At the r2SCAN+rVV10 level, Co₃NiF₄Br₄ [#8] shows an average distance between Co and its 3 nearest neighbours of 2.075 Å and an average distance between Ni and its 3 nearest neighbours of 2.056 Å.